InGaZnO₄ quenched into the amorphous state at 270 K ps⁻¹, O atom (bonded to 2 Ga and 1 Zn; 3.44 Å from the defect) at an O vacancy (charge +2; the missing O was bonded to 2 In, 1 Ga and 1 Zn; nearest metals In at 2.3 Å, Zn at 2.5 Å, In at 3.0 Å, Ga at 3.3 Å and Ga at 3.4 Å) by r²SCAN (remark: such values missed their lab check; a learned potential made the glass; includes a lasting rearrangement of the glass) → nuclear quadrupole coupling constant C_Q of ¹⁷O 3.92 MHz, EFG tensor asymmetry 0.61
amorphous InGaZnO_x (In/Ga/Zn molar ratio 1/1/2), Zn atom (bonded to 4 O; to 5 O without the defect; 2.58 Å from the defect) at an O vacancy holding two H (charge +2; as one H on metal and a hydroxyl; the missing O was bonded to 1 In and 3 Zn; nearest metals Zn at 2.0 Å, Zn at 2.0 Å, In at 2.1 Å, Zn at 2.4 Å and Zn at 3.6 Å) by r²SCAN (remark: not checked against measurements; a learned potential made the glass; without the cell's charged background, about 0.2 eV higher per unit of positive charge; with the core hole its sign may differ) → ΔE_B(Zn 1s, initial state) with respect to the pristine-film Zn average 0.11 eV, initial-state Zn 1s core-level shift (CLS) from the same atom's binding energy in the pristine structure 0.34 eV
aqueous ligand substitution [NbF₅(OH)]⁻ + HF → [NbF₆]⁻ + H₂O by ωB97M-V/C-PCM//B3LYP-D4 with no outer waters (remark: not checked against measurements, and ωB97M-V/SMD's mean absolute error on binding constants is 8.1 log units) → log K at 25 °C 6.3
asymmetric 35.4° grain boundary (1 -4 1)/(-11 -4 5) (Σ27) in CsCl-type RhAl by PBEsol + Landauer transport (remark: the same calculation in r2SCAN missed its lab check on pure metals' clean boundaries) → specific resistance (resistance × area) 3.28 fΩ m², mean electron reflectivity seen from the (1 -4 1) grain 60.4 %, mean electron reflectivity seen from the (-11 -4 5) grain 58.8 %, Landauer conductance per unit cross-sectional area 0.1818 ×10¹⁵ S/m²
Au (space group No. 225), vacancy-mediated Zr diffusion on the Au sublattice, path: the lowest for long-range travel by r²SCAN (remark: the same calculation in PBEsol missed its lab check) → lowest eigenvalue of the saddle-point elastic dipole tensor relative to the orientation-averaged ground state (positive for lattice expansion) -0.7 eV, second-largest eigenvalue of the migration dipole tensor P_sad − ⟨P_gs⟩, ground state averaged over its orientations, positive sign for dilation 0.9 eV, ΔP_max, largest principal elastic dipole of the transition state after subtracting the orientation-averaged ground-state dipole (positive for dilatation of the crystal) 6.7 eV
gas-phase reaction AlMe2(NEtMe) → AlMe(NEtMe) + Me by ωB97M-V//PBE0-D3(BJ) (remark: not checked against measurements) → bond dissociation enthalpy (BDE) at 298 K 362.5 kJ mol⁻¹, Gibbs energy change on reaction at 298 K and 1 bar 317 kJ mol⁻¹, Gibbs energy change on reaction at 500 K and 1 bar 285 kJ mol⁻¹, Gibbs energy change on reaction at 700 K and 1 bar 252 kJ mol⁻¹
C (space group Fd-3m), Zr on C's site, neutral by PBEsol (partly with r2SCAN force constants) + T-matrix (remark: not checked against measurements; from a small supercell, whose images affect the defect strongly) → resonance frequency for phonon scattering 5.6 THz
gas-phase ion-pair formation e⁻ + c-C5HF7 → C5HF6⁺ (SMILES F[C]1C(F)=CC(F)(F)C1(F)F) + F⁻ + e⁻, parent molecule: 1,3,3,4,4,5,5-heptafluorocyclopentene by PBE0-D3(BJ)//ωB97X-D3(BJ) (remark: not checked against measurements) → thermodynamic threshold (T = 0 K) 9.96 eV
α-cristobalite SiO₂ (101) with silanol number α_OH = 4.9 nm⁻² (single silanols), N atom (in a molecule with no bond to the surface; bonded to 2 C and Si; accepting an H bond from O) of intact adsorbed SiMe3(NEt2), adsorbed at a surface density of 0.61 × 10¹⁴ per cm² by HSE06 ΔSCF on r2SCAN+rVV10 geometries (remark: its lab check passed, but had no case like this) → N 1s BE (vs. E_vac of the adsorbate-free surface, one-point calibration to experiment) 404.02 eV
one K atom on free-standing monolayer 1H-MoS2 with one S vacancy in the upper face by RPBE on r2SCAN+rVV10 geometries (remark: the same calculation in r2SCAN+rVV10 missed its lab check) → adsorption energy at the most stable site, relative to the isolated atom (positive = bound) 2.26 eV, energy of the transition state for crossing the sheet, with the free atom as zero 7.82 eV, ΔE_min (ref. adatom on pristine sheet) -1.04 eV, E_TS for penetration vs. adatom on the pristine sheet 9.04 eV
an O vacancy near the interface of amorphous Al2O3 on ZnO(11-20), 5.3 Å into the amorphous Al2O3 from interface 1, total charge +1, reaction: H in the O vacancy → the vacancy + H on a nearby anion by HSE06 + transition-state theory with a kT/h prefactor (remark: one path at one site in one model; not checked against measurements) → log10 of the ZPE-corrected forward rate constant in s⁻¹ at 125 °C -24.3, log10 of the ZPE-corrected forward rate constant in s⁻¹ at 400 °C -8.9
the gas-phase dissociative ionization e⁻ + MoMe(CO)3 → Mo(CO)3⁺ + CH3 + 2 e⁻ by B2GP-PLYP-D3(BJ)//ωB97X-D3(BJ) (remark: not checked against measurements) → thermodynamic threshold (T = 0 K) 9.78 eV
cuprite (Cu₂O), Va_O center, charge 0, atom: O with 4 Cu at 1.85 to 1.94 Å, 3.4 Å from the defect by r²SCAN (remark: the vacancy's electrons may be shared out unevenly) → O Bader charge q (ground state) -1.11 e, shift in the QTAIM atomic charge of O from its value in the defect-free crystal -0.01 e
gas-phase reaction PH2Cl → PH + HCl by transition-state theory on ωB97M-V (remark: not checked against measurements; the products need a change of spin) → base-10 logarithm of the high-pressure limiting rate constant (in s⁻¹) at 200 °C -17.7, base-10 logarithm of the high-pressure limiting rate constant (in s⁻¹) at 300 °C -12.1, base-10 logarithm of the high-pressure limiting rate constant (in s⁻¹) at 400 °C -8.1
reaction Ni(acac)* + O* → Ni* + CH3C(O)2CHC(CH3)O* on Ni(111), acac: acetylacetonate by rev-vdW-DF2 (remark: this method missed its lab check; only an estimate, as no saddle converged) → reaction barrier referenced to the separately adsorbed reactants 1.79 eV
indium zinc oxide (amorphous, 1 In per 5 Zn), Zn atom (bonded to 4 O; 3.87 Å from the defect) at interstitial H (charge -1; as H on metal; nearest metals Zn at 1.6 Å, Zn at 1.7 Å, Zn at 2.4 Å, Zn at 2.6 Å and Zn at 3.1 Å) by r²SCAN (remark: such values missed their lab check; a learned potential made the glass; usually not the lowest form at this charge) → ⁶⁷Zn quadrupole coupling C_Q (eQV_zz/h) 12.1 MHz, EFG tensor asymmetry 0.70